Computed values

Within LAK on r2SCAN geometries, a Zn atom (bonded to 4 O; 2.35 Å from the defect) at interstitial H (charge -1; as a hydroxyl; nearest metals Zn at 2.3 Å, Zn at 2.5 Å, Zn at 2.6 Å, In at 2.7 Å and Ga at 3.3 Å) in InGaZnO4 with an amorphous structure (remark: such values missed their lab check; a learned potential made the glass; it may ionize in a larger cell; metals trap two of the electrons, and in HSE06 such forms are almost never as stable as charge +1) is found to have a ⁶⁷Zn quadrupolar coupling constant C_Q of -15.5 MHz.